DFT results

Compound & Symmetry & System & Method & Remark & Result \\
\hline
WScF6 & Fm-3m & - & BEEF-vdW & doubtful: a missing or small moment may come from starting with too little spin, or none & DOS within ~0.4 eV of E_F 0.953 states/eV per atom \\
Ga2FeRu4Mn & P4/mmm & Zn dopant on a Ga site (site 1 of 2), 1 of 8 replaced & r2SCAN meta-GGA & - & DOS within ~0.4 eV of E_F 0.617 states/eV per atom; net magnetic moment of the simulation cell (spin only) 20.82 μ_B; maximum spin magnetic moment on a single atom 3.058 μ_B \\
Ni2Se3 & R-3c & (0001)-oriented surface, 13.0 Å slab & HSE06 hybrid DFT & - & DOS within ~0.4 eV of E_F 0.415 states/eV per atom \\
ordered Mg3In0.5Al0.5 & P4/mmm & - & TPSS & - & DOS within ~0.4 eV of E_F 0.427 states/eV per atom \\
Li2RuZr3 & P4/mmm & - & DFT (PBEsol) & - & DOS within ~0.4 eV of E_F 0.986 states/eV per atom; isotropic shear modulus μ (Hill approximation) 32.89 GPa; Young's modulus E in the Hill approximation 87.16 GPa; single-crystal elastic constant C11 131.5 GPa; single-crystal elastic constant C12 81.65 GPa; single-crystal elastic constant C13 65.51 GPa \\
W2TaS6 & Cm & - & DFT-LDA & doubtful: the average over energy may be far from the value at the Fermi level itself, and can even change the other way & DOS within ~0.4 eV of E_F 0.292 states/eV per atom \\
InAg2Sc & Fm-3m & neutral In on the Ag site, 64-atom host supercell & r2SCAN meta-GGA & doubtful & DOS within ~0.4 eV of E_F 0.388 states/eV per atom \\
Ta3Sn & Pm-3n & Co substituting for Sn, 12.5% Co & DFT (PBEsol) & - & DOS within ~0.4 eV of E_F 1.028 states/eV per atom \\
Hf5Si3 & P-31m & La dopant on a Hf site (15-fold site), 1 of 30 replaced & r2SCAN+SOC & - & DOS within ~0.4 eV of E_F 0.478 states/eV per atom \\
RuMoHf2 & P4/mmm & - & r2SCAN+rVV10 & - & DOS within ~0.4 eV of E_F 0.836 states/eV per atom \\
SnPd2BaSb & P-1 & Sr dopant on a Ba site, 1 of 6 replaced & r2SCAN meta-GGA & - & DOS within ~0.4 eV of E_F 0.488 states/eV per atom \\
NbSn3S8 & P3m1 & Sb substituting for S (site 3 of 8), 1 in 24 & r2SCAN+D3(BJ) & - & DOS within ~0.4 eV of E_F 0.285 states/eV per atom \\
TiMoZrSe3Te3 & Cm & - & rev-vdW-DF2 & - & DOS within ~0.4 eV of E_F 0.625 states/eV per atom \\
Al4GaBa2Si3 & P-4m2 & - & DFT-LDA & doubtful & DOS within ~0.4 eV of E_F 0.348 states/eV per atom \\
MoWNbS6 & P3m1 & Sb dopant on a S site (site 1 of 6), 1 of 24 replaced & rVV10 & - & DOS within ~0.4 eV of E_F 0.252 states/eV per atom \\
Sn6Te7S2 & P1 & - & rev-vdW-DF2 & - & DOS within ~0.4 eV of E_F 0.504 states/eV per atom; excess enthalpy over a mechanical mixture of R-3m Sn2Te3 and R-3m Sn2S3 21.26 meV atom⁻¹ \\
AlCoIrHf & F-43m & - & r2SCAN meta-GGA & - & DOS within ~0.4 eV of E_F 0.250 states/eV per atom; spin polarisation of the electronic states near the Fermi level 95.40 %; maximum spin magnetic moment on a single atom 1.283 μ_B \\
NiSnSb & R-3m & - & DFT (PBEsol) & - & DOS within ~0.4 eV of E_F 0.511 states/eV per atom \\
NiIrFeNb & Pmmm & Pt dopant on a Ni site, 1 of 8 replaced & DFT (PBEsol) & - & DOS within ~0.4 eV of E_F 0.661 states/eV per atom; spin polarisation of the electronic states near the Fermi level -36.81 %; net magnetic moment of the simulation cell (spin only) 12.88 μ_B; maximum spin magnetic moment on a single atom 1.844 μ_B \\
NiPt4Co3 & I4/mmm & - & r2SCAN+rVV10 & - & DOS within ~0.4 eV of E_F 0.813 states/eV per atom; spin polarisation of the electronic states near the Fermi level -61.20 %; maximum spin magnetic moment on a single atom 2.190 μ_B \\
Mo5RuPtAl & Pmm2 & Ni substituting for Pt, 1 in 4 & WC & - & DOS within ~0.4 eV of E_F 0.643 states/eV per atom \\
Ba2MgSbO6 & Fm-3m & neutral O interstitial, 30-atom cell & HSE06 hybrid DFT & - & DOS within ~0.4 eV of E_F 0.428 states/eV per atom \\
AlTaTi2C2 & P-3m1 & - & HSEsol & - & DOS within ~0.4 eV of E_F 0.264 states/eV per atom; isotropic shear modulus μ (Hill approximation) 158.8 GPa; Young's modulus E in the Hill approximation 377.8 GPa; single-crystal elastic constant C11 429.4 GPa; single-crystal elastic constant C12 89.25 GPa; single-crystal elastic constant C13 105.9 GPa \\
Cu4MgCa2Si3 & C222 & La dopant on a Ca site, 1 of 6 replaced & DFT-LDA & - & DOS within ~0.4 eV of E_F 0.418 states/eV per atom \\
Al5IrHf & P4/mmm & - & optB88-vdW & - & DOS within ~0.4 eV of E_F 0.333 states/eV per atom \\
Rh2Ta & Pnma & - & HISS & - & DOS within ~0.4 eV of E_F 0.399 states/eV per atom \\
Zn4AuCa5 & P4/mmm & Sr dopant on a Ca site (site 2 of 3), 20% Sr doping & vdW-DF-C09 & - & DOS within ~0.4 eV of E_F 0.666 states/eV per atom \\
GaZn2Sc3 & P4/mmm & neutral H interstitial defect, 24-atom host supercell & r2SCAN meta-GGA & - & DOS within ~0.4 eV of E_F 0.589 states/eV per atom \\
Ti2GeN & P63/mmc & Bi dopant on a Ti site, 6.25% Bi doping & HSEsol & - & DOS within ~0.4 eV of E_F 0.431 states/eV per atom \\
ordered Ge2.5Si2.5C & P1 & Ga dopant on a Si site (site 5 of 5), 1 of 10 replaced & HSE06 hybrid DFT & - & DOS within ~0.4 eV of E_F 0.091 states/eV per atom \\
Sn3AlAu2Ag10 & Pmm2 & dopants far apart & r2SCAN meta-GGA & doubtful & DOS within ~0.4 eV of E_F 0.264 states/eV per atom \\
Ta4Zr2C5Si & Pm & - & AM05 & - & DOS within ~0.4 eV of E_F 0.313 states/eV per atom \\